Formula	Symmetry	System	Method	Result
PtGa₂	I4/mmm	Zn substituting for Ga, doped with 25% zinc and biaxially strained by -0.8% in the (001) plane	LAK	DOS within ~0.4 eV of EF 0.351 states/eV per atom
InAl2Sb3	P3m1	(11-20) surface, 4.4 Å film	HSEsol	ionization potential 5.5 eV